Formula  Space group  Functional  Result
Bi2Se2IBr  No. 6  r2SCAN+D3(BJ)  volume per atom 34.0 A^3/atom
ScRhNiCu  No. 216  DFT-r2SCAN  ΔE_f -0.40 eV atom⁻¹
cadmium metagermanate  No. 167  MACE-MPA-0 (machine-learned potential)  θ_D from elastic constants 499.3 K
GaAsO4  I-4  DFT-r2SCAN  min. optical phonon freq. at Γ (imag. as negative) 137.6 cm^-1